Within PET-OMat-S (machine-learned potential), the (110) surface of NiCu5 (C2/m) (9.8 Å film) is found to have an E_surf of 1.8 J/m2.

Within optB88-vdW, an ultrathin sheet of CdI2-type CoO2 (3-layer slab) is found to have a WF of 8.1 eV.

a (010)-oriented Al1 In4 P3 Sb2 surface (R3m, #160) (4.3 Å slab) was studied in r²SCAN+D4 (remark: doubtful: it includes the strain energy of another functional's geometry), where its E_surf equals 0.6 J/m2.

Al2 Ni1 Ru1 (P4/mmm, #123) was studied in DFT (LDA) (remark: doubtful: it includes the strain energy of another functional's geometry), where its ΔH_f equals -0.7 eV/atom.